Computed values

r2SCAN+rVV10 predicts that BaBiAuTe3 (#11) has an elastic constant (C46) of -0.2 GPa. r2SCAN meta-GGA gives CaLa3Sn2 (#72) a log moment slope with log volume of 0.22 and a hydrostatic bulk modulus of 44.2 GPa. r2SCAN meta-GGA gives Ho3Ni6Al2 (Im-3m) a plasma frequency of 2.21 eV, a rms Fermi velocity of 2.37 ×10⁵ m/s and a resistivity times mean free path of 27.8 ×10⁻¹⁶ Ω m². r2SCAN meta-GGA predicts that Hf3Zr3TaN8 (R-3m) has a volume of 12 Å³ per atom.